* Y2BiO2(101)/Ru(10-10): r2SCAN+rVV10 work of separation 2.09 J/m², shortest distance across 2.17 Å, contact potential -1.23 eV
* GaSiO3 (P-31m, No. 162): derived from HSE06 and from an estimate of the branch point (r2SCAN) shifted height of the branch point above the conduction-band bottom -2.586 eV